Calculated properties

Compound; Case; Method; Result
second transition state in the aqueous cleavage of the Ge-H bond of GeH(SiH3)(OH)-H (a cluster model of SiGe) by HF2⁻; "3 further explicit waters, etchant at 1 mol/L, associative path; at this point: Ge-H breaks and H transfer"; ωB97M-V/SMD//B3LYP-D4; "Wiberg bond order between the central Ge and the leaving H 0.32; IAO atomic charge at the Ge centre 0.93 e; partial charge on the leaving hydrogen from intrinsic atomic orbital analysis -0.26 e"
transition state in the aqueous cleavage of the Ge-H bond of GeH(GeH3)2-H (a cluster model of germanium) by HF; "4 further explicit waters, etchant at 1 mol/L, direct path with no adduct; at this point: Ge-F forms, Ge-H breaks and 5 H transfers"; ωB97M-V/SMD//B3LYP-D4; "Wiberg bond order between the central Ge and the leaving H 0.45; IAO atomic charge at the Ge centre 0.40 e; partial charge on the leaving hydrogen from intrinsic atomic orbital analysis -0.23 e; Wiberg bond order of the Ge–F bond being formed 0.29"